bare molybdenum(110), reaction Hf(NMe2)4 → C8H23HfN4* + H* (by C-H scission; Hf(NMe2)4 = tetrakis(dimethylamido)hafnium) at a full inhibitor layer of bis(dimethylamino)dimethylsilane (bound by SiMe2(NMe2)2 → SiC6H17N2* + ½ H2; 2.0 per nm²), less one molecule per cell,, 1.54 nm² surface unit cell by rev-vdW-DF2//r2SCAN+rVV10 (remark: not checked against measurements; the inhibitors move aside, over an unknown barrier) → reaction energy to the adsorbed products, relative to the separated reactants -1.60 eV
on-surface decomposition Co(CH₃CH(CH₃)NCHCNCH(CH₃)CH₃)* → Co* + CH₃CH(CH₃)NCHCNCH(CH₃)CH₃* over Co/Si-terminated CoSi(100) by RPBE//rev-vdW-DF2 (remark: this method puts whole depositions too far uphill) → ΔEr (each adsorbed species calculated separately) 0.45 eV
elementary step SiI₃CH₂CHCH₂* → SiI₂CH₂CHCH₂* + I* on the Si-terminated (011) surface of PtSi (axes b < a < c) by RPBE//rev-vdW-DF2 (remark: not checked against measurements) → ΔEr (each adsorbed species calculated separately) -1.25 eV
Si(100)-(2×1) with two H per dimer, one on each dimer atom, reaction Mo(PhEt)2 → Mo(PhEt)* + PhEt (with further changes of bonds; Mo(PhEt)2 = bis(ethylbenzene)molybdenum), 1.18 nm² surface unit cell by HSE06-D3(BJ)//r2SCAN+rVV10 (remark: not checked against measurements; a structure isn't fully relaxed; other bonds change too) → overall energy change of reaction from isolated reactants to isolated products -0.53 eV
a-SiC:H (42 at.% H, Si₄₀C₄₄H₆₀), reaction Si-C + H2 → Si-H + H-C of one molecule with one Si-C bond, at one 1.97 Å bond picked for a low transition state, with the attacked Si bonded to 3 C and 1 Si, and the leaving C to 2 H and 2 Si at angles of 103°, 110° and 130° to the bond by PBE0-D3(BJ) on r2SCAN+rVV10 geometries (remark: the same calculation in r2SCAN+rVV10 missed its lab check on reaction energies; the glass is a bond-switching model) → energy change on reaction, starting from the free gas and the gas-free glass (negative when favoured) -0.52 eV
elementary step hfac* + H₂O* → H(hfac)* + OH* over Ir(211), Hhfac: hexafluoroacetylacetone (enol), hfac: hexafluoroacetylacetonate by rev-vdW-DF2 (remark: not checked against measurements) → ΔEr (each adsorbed species calculated separately) -0.32 eV
amorphous TiO2 with 4.1 OH per nm², reaction [C5H5N]H* + HfCl4 → [C5H5N]HfCl3* + HCl at a full inhibitor layer of pyridine (bound by pyridine + H* → C5H6N*; 1.4 per nm²), 1.46 nm² cell by HSE06-D3(BJ)//r2SCAN+rVV10 (remark: not checked against measurements; one patch of a glass that a learned potential made; the reference layer relaxed to a lower form) → overall energy change of reaction from isolated reactants to isolated products -1.26 eV
Ge(100)-(2×1) passivated with one Cl per dimer atom (two per dimer), etch step (*Ge)2(*GeCl)GeCl + H(g) → (*Ge)2GeHCl + *GeCl• (H• breaking the Ge-Ge dimer bond), surface unit cell of 1.28 nm² by rev-vdW-DF2//r2SCAN+rVV10 (remark: not checked against measurements) → reaction energy with the separated reactants as the zero of energy -1.56 eV
the reaction SiHCl2* → SiCl2* + H* on Ni-terminated δ-Ni2Si(100) (axes b < a < c) by r2SCAN+rVV10//rev-vdW-DF2 (remark: not checked against measurements) → ΔEr (each adsorbed species calculated separately) 0.30 eV
the reaction TiI4* → TiI3* + I* on Si/Ti-terminated C54-TiSi2(131) (axes a < b < c) by r2SCAN+rVV10//rev-vdW-DF2 (remark: this method puts whole depositions too far uphill) → ΔEr (each adsorbed species calculated separately) -0.61 eV
formation of Zn(C₂H₅)* and hfac* from Zn(C₂H₅)(hfac)* on the Rh(111) substrate, hfac: hexafluoroacetylacetonate by r2SCAN+rVV10//rev-vdW-DF2 (remark: this method puts whole depositions too far uphill; the slab's lower magnetic state isn't used) → ΔEr (each adsorbed species calculated separately) 0.26 eV
a-SiO₂ with a surface OH coverage of 4.1 per nm², reaction MoOF4 → MoOF3* + F* at a full inhibitor layer of (dimethylamino)trimethylsilane (bound by SiMe3(NMe2) + H* → SiC3H9* + C2H7N; 2.8 per nm²), 1.45 nm² surface unit cell by r2SCAN+rVV10 (remark: not checked against measurements; a product has no bond to the surface, and might desorb; one patch of a glass that a learned potential made; the slab has a lower form) → reaction energy to the adsorbed products, relative to the separated reactants -0.66 eV
bare W(110), reaction HfCl4 → HfCl3* + Cl* at a full inhibitor layer of methanethiol (bound by MeSH → CH3S* + ½ H2; 8.1 per nm²), 1.48 nm² cell by r2SCAN+rVV10 (remark: not checked against measurements; a product has no bond to the surface, and might desorb; other bonds change too; the inhibitors move aside, over an unknown barrier) → reaction energy to the adsorbed products, relative to the separated reactants -0.93 eV
CoCl₂_ads + BH₂_ads → CoCl_ads + BH₂Cl_ads over Co(0001) by optB88-vdW//rev-vdW-DF2 (remark: this method puts whole depositions too far uphill) → ΔEr (each adsorbed species calculated separately) 0.33 eV
pristine (100) surface of TiN, reaction InMe3 → C3H8In* + H* (by C-H scission, with the H going to the surface's N; InMe3 = trimethylindium), 1.16 nm² surface unit cell by rev-vdW-DF2//r2SCAN+rVV10 (remark: not checked against measurements) → reaction energy to the adsorbed products, relative to the separated reactants 0.11 eV
decomposition of adsorbed CH₂CHC to adsorbed CHCHC and adsorbed H on the silicon-terminated (101̄1) face of hexagonal MoSi₂ by r2SCAN+rVV10//rev-vdW-DF2 (remark: not checked against measurements) → ΔEr (each adsorbed species calculated separately) -0.36 eV
reaction Ni(iPr-amd)* → Ni(CH3CH(CH3)NC(CH2)NCH(CH3)CH3)* + H* on Si-terminated NiSi2(111), iPr-amd: N,N'-diisopropylacetamidinate by rev-vdW-DF2 (remark: this method puts whole depositions too far uphill) → ΔEr (each adsorbed species calculated separately) 0.78 eV
bond scission of adsorbed CH₂NH₂ that gives CH₂NH* and H* on ruthenium (101̄1) by r2SCAN+rVV10//rev-vdW-DF2 (remark: not checked against measurements) → ΔEr (each adsorbed species calculated separately) -0.66 eV
dissociation of adsorbed CH₃C(CH₃)NCCH₂ into CH₃C(CH₂)NCCH₂* and H* on Si-terminated CoSi₂(111) by rev-vdW-DF2 (remark: not checked against measurements) → ΔEr (each adsorbed species calculated separately) 0.15 eV
clean (111) surface of Pt, reaction RuCp2 → Ru(C5H5)* + C5H5* (dissociative adsorption), surface cell area 1.07 nm² by RPBE//r2SCAN+rVV10 (remark: not checked against measurements; its electronic state is in doubt) → reaction energy with the separated reactants as the zero of energy, to the product 0.18 eV, best-site reaction energy, separated reactants to product (best of the sites found) 0.06 eV
a-Al₂O₃ with a surface OH coverage of 7.2 per nm², reaction MoF6 → MoF5* + F* at a full inhibitor layer of ethanol (bound by EtOH + OH* → C2H5O* + H2O; 5.4 per nm²), less one molecule per cell,, 1.11 nm² surface unit cell by rev-vdW-DF2//r2SCAN+rVV10 (remark: not checked against measurements; one patch of a glass that a learned potential made; other bonds change too; the slab has a lower form) → reaction energy to the adsorbed products, relative to the separated reactants -0.80 eV
a-Si₃N₄ with an areal density of 4.3 per nm² for NH₂ and 4.3 per nm² for NH, reaction pyrrole → NC4H4* + H* (by N-H scission, opening one of the surface's Si-N bonds), 1.16 nm² surface unit cell by r2SCAN+rVV10 (remark: not checked against measurements; its edge-sharing tetrahedra may be unusually reactive; one patch of a glass that a learned potential made; the slab has a lower form) → reaction energy from the separated reactants to the adsorbed products, with the surface annealed -0.71 eV
the reaction (Cp)* → CHCHCHCHCH* on Ni/Si-terminated NiSi(010) (axes b < a < c) by optB88-vdW//rev-vdW-DF2 (remark: not checked against measurements; the surface itself rearranges) → ΔEr (each adsorbed species calculated separately) 0.30 eV
4H-SiC(0001) slab with every top-layer silicon atom terminated by one hydrogen atom, reaction Si-H* + SiMe3(NMe2) → Si-SiMe3* + HNMe2 (SiMe3(NMe2) = (dimethylamino)trimethylsilane), 0.98 nm² surface unit cell by ωB97M-V//r2SCAN+rVV10 (remark: not checked against measurements; on the hexagonally stacked one of this polytype's two terraces) → reaction energy to the adsorbed products, relative to the separated reactants 0.43 eV, overall energy change of reaction from isolated reactants to isolated products 0.78 eV, energy of desorption of the volatile product 0.35 eV
NH₂(ads) → NH(ads) + H(ads) on CoAl(110) with mixed Al/Co termination by rev-vdW-DF2 (remark: not checked against measurements) → ΔEr (each adsorbed species calculated separately) -0.62 eV
reaction star-C4* → CCC* + C* on Al-terminated θ-CuAl2(001), star-C4: three bare carbon atoms around a fourth by RPBE//rev-vdW-DF2 (remark: not checked against measurements; the surface itself rearranges) → ΔEr (each adsorbed species calculated separately) -1.34 eV
(100)-(2×1) Si₀.₅Ge₀.₅ with one Cl on each dimer atom, etch step (*Ge)(*Si)SiCl2 + Cl2(g) → (*Si)SiCl3 + *GeCl (Cl2 breaking the Si-Ge back bond; once the site has reacted with 1 Cl2), surface unit cell of 1.22 nm² by HSE06-D3(BJ)//r2SCAN+rVV10 (remark: not checked against measurements; includes the strain of a crowded layer; one random arrangement of the alloy; other bonds change too) → minimum ΔE_rxn over the sites sampled (separated reactants → product) -2.15 eV
the reaction SiH3I* → SiH2I* + H* on Si-terminated IrSi(011) (axes b < a < c) by optB88-vdW//rev-vdW-DF2 (remark: not checked against measurements) → ΔEr (each adsorbed species calculated separately) -1.48 eV
non-crystalline Hf₂Si₂O₅N₂, reaction Si-N + HF → Si-F + H-N of one molecule with one Si-N bond, at one 1.68 Å bond picked as typical, with the attacked Si bonded to 3 O and 1 N, and the leaving N to 2 Si and 1 Hf at angles of 117° and 121° to the bond by r2SCAN+rVV10 (remark: this method missed its lab check on reaction energies; a learned potential made the glass; other bonds change too; the search is unsure in glasses with a metal; the molecule splits at another bond first) → energy change on reaction, starting from the free gas and the gas-free glass (negative when favoured) -0.68 eV